{"compound": "V2WSi2", "space_group": "P4/mbm", "system": "(100) surface, 12.9 Å film", "method": "HSE06", "remark": "doubtful: it includes the strain energy of another functional's geometry", "surface energy γ [J/m2]": 2.58}
{"compound": "Hf3RuPd2", "system": "(110) thin film, approximately 9 Å thick, with Rh on the outermost Pd sites", "method": "HSE06", "workfunction [eV]": 4.13}
{"compound": "Co2Ni2InSb", "space_group": "P-6m2", "method": "PBEsol", "remark": "not the ground state", "enthalpy of formation [eV atom⁻¹]": 0.03}
{"compound": "TaWGe", "space_group": "P31m", "system": "zirconium replacing tantalum, 1/9 substitution", "method": "r2SCAN+SOC", "density of electronic states g(E) within roughly 0.4 eV on either side of the Fermi level [states/eV per atom]": 0.428}